{"formula": "tetragonal Ga6NbTi", "sg": "#123", "xc": "r2SCAN meta-GGA", "elastic stiffness constant C11 [GPa]": 243, "elastic stiffness constant C12 [GPa]": 98.3, "elastic stiffness constant C13 [GPa]": 50.7, "elastic stiffness constant C33 [GPa]": 244, "elastic stiffness constant C44 [GPa]": 88.9, "elastic stiffness constant C66 [GPa]": 128}
{"formula": "orthorhombic In2Pd2Y3", "sg": "#65", "xc": "r2SCAN meta-GGA", "mean net atomic charge of Y from Bader analysis [e]": 1.60, "mean net atomic charge of Pd from Bader analysis [e]": -1.26, "mean net atomic charge of In from Bader analysis [e]": -1.13}
{"formula": "tetragonal SnCuPdNi", "sg": "#119", "xc": "r2SCAN meta-GGA", "interband part of Im ε(ω) at a photon energy of 0.5 eV": 26, "interband part of Im ε(ω) at a photon energy of 0.75 eV": 18, "interband part of Im ε(ω) at a photon energy of 1 eV": 14, "interband part of Im ε(ω) at a photon energy of 1.25 eV": 14, "interband part of Im ε(ω) at a photon energy of 1.5 eV": 16, "interband part of Im ε(ω) at a photon energy of 2 eV": 13}
{"formula": "triclinic V2S3", "sg": "#2", "xc": "r2SCAN meta-GGA", "Pugh's ratio B/G": 1.35, "speed of sound (longitudinal) [km s⁻¹]": 6.16, "vt [km s⁻¹]": 3.76, "vm [km s⁻¹]": 4.15, "Debye temperature θD [K]": 478, "minimum phonon thermal conductivity [W m⁻¹ K⁻¹]": 1.1}
{"formula": "cubic GaNiCoSc", "sg": "#216", "xc": "r2SCAN meta-GGA", "largest sphere-integrated spin magnetic moment [Bohr magnetons]": 1.42}
{"formula": "rhombohedral Pt3MnO8", "sg": "#166", "xc": "r²SCAN+rVV10", "density of states effective mass for electrons [m0]": 5.9, "effective density of states at the conduction band edge at 300 K [cm^-3]": 3.6e+20, "splitting between the lowest CB and the next like-spin CB [eV]": 0.02, "hole effective mass [m0]": 5.2, "hole DOS effective mass [m0]": 7.4, "effective DOS Nv (T = 300 K) [cm^-3]": 5e+20}
{"formula": "CuZnPu2O8", "sg": "Cmmm", "xc": "HSE06 hybrid DFT", "calculated lowest direct bandgap [eV]": 2.32}
{"formula": "orthorhombic PtMg2Ca", "sg": "#63", "xc": "r2SCAN meta-GGA", "hyperbolic bandwidth [eV]": 0.00, "absorptive part ε2 of the interband dielectric function averaged from 800 to 2500 nm": 30}
{"formula": "cubic Ni21Yb2B6", "sg": "#225", "xc": "r2SCAN meta-GGA", "volume per atom [Å³/atom]": 10.1}
{"formula": "orthorhombic Ga3NiBa", "sg": "#63", "xc": "r2SCAN meta-GGA", "mean Bader atomic volume of barium [Å^3]": 25.0, "mean Bader atomic volume of nickel [Å^3]": 17.9, "mean Bader atomic volume of gallium [Å^3]": 20.5}
{"formula": "rhombohedral Rh3Ba2Ge", "sg": "#166", "xc": "r2SCAN meta-GGA", "interband part of Im ε(ω) at a photon energy of 0.5 eV": 30, "interband part of Im ε(ω) at a photon energy of 0.75 eV": 28, "interband part of Im ε(ω) at a photon energy of 1 eV": 24, "interband part of Im ε(ω) at a photon energy of 1.25 eV": 22, "interband part of Im ε(ω) at a photon energy of 1.5 eV": 34, "interband part of Im ε(ω) at a photon energy of 2 eV": 20}
{"formula": "orthorhombic SnZrGe", "sg": "#63", "xc": "r2SCAN meta-GGA", "germanium 4s occupation number per atom": 1.4, "occupied Ge 4s band centre relative to EF [eV]": -9.12, "germanium 4p occupation number per atom": 2.8, "occupied Ge 4p band centre relative to EF [eV]": -3.71}